With PET-OMat-S (machine-learned potential), we obtain for MnGeCl₄ (space group C2/m, No. 12) (remark: doubtful: it includes the strain energy of another functional's geometry) a formation energy per atom of -1.11 eV per atom.
With GGA-PBEsol, we obtain for the (110) facet of ZnCdS₂ (space group Pmn2₁, No. 31) (10.2 Å film) a surface formation energy of 0.39 J m⁻².
With LDA (VWN), we obtain for a sheet of CoPtSe4 (space group P2/m) (3 layers) a computed electronic band gap of 0.00 eV.
Calculations on a neutral O interstitial in SnSi11 (space group P31m) (36-atom cell, Si-rich) with HSE (remark: doubtful: it includes the strain energy of another functional's geometry) yield a formation enthalpy of -2.67 eV.
Calculations on YNa₂KBr₃Cl₃ (space group P1, No. 1) with GGA-PBEsol (remark: doubtful) yield an orientationally averaged effective hole mass (harmonic average) of 5.608 mₑ.
Calculations on S replacing I in MgH₄O₂I₂ (space group C2/m, No. 12) (1 in 6) with r²SCAN yield a net spin magnetic moment per cell of 1 μ_B and a maximum site-projected spin moment of 0.706 μ_B.
With LDA, we obtain for Zr3InC (space group Pm-3m) a Poisson's ratio from the Hill-averaged bulk and shear moduli of 0.266.
Calculations on a neutral P vacancy in PdBaP (space group P2₁3, No. 198) (24-atom cell, from the pure elements) with GGA-PBEsol yield a formation enthalpy of 2.99 eV.